Q: What does r2SCAN give for neutral Liᵢ in rhombohedral AlY₃O₆ [R-3, rhombohedral] (40 atoms/cell) (remark: doubtful)?
A: The M_tot per cell is 0.407 Bohr magnetons and the maximum site-projected spin moment is 0.014 Bohr magnetons.

Task: estimate the r2SCAN result for Hg substituting for Au in CaYAuSeTe2 [Cmcm] (1 in 6).
Answer: energy of substitution 1.1 eV

Task: estimate the PBEsol result for triclinic Ni₅Rh₄Co₂ [P-1, triclinic].
Answer: calculated band gap 0.0 eV

Q: What does N12 give for a (110)-oriented cubic Zn₂CuRu surface [Fm-3m, cubic] (film thickness 4.2 Å)?
A: The work function φ is 4.1 eV.

Task: estimate the r2SCAN result for CuZrP2 [P4/nmm].
Answer: lattice parameter a 3.593 Å and cell parameter along the c axis 9.340 Å

Q: What does SCAN+rVV10 give for Pt(Al) (site 3 of 3) in hexagonal Al₅W [P6₃22, hexagonal] (1 of 30 replaced)?
A: The N(E) within ~0.4 eV of EF is 0.229 states/eV per atom.

Task: estimate the PBEsol+D3(BJ) result for SnSiO4 [P63] (remark: doubtful: it includes the strain energy of another functional's geometry).
Answer: mixing energy relative to SiO₂ and SnO₂ in the P6322 structure 3.274 meV per atom

Q: What does r2SCAN give for tetragonal CdLiCsSe₂ [I-4m2, tetragonal]?
A: The mean atomic volume is 29 Å3/atom.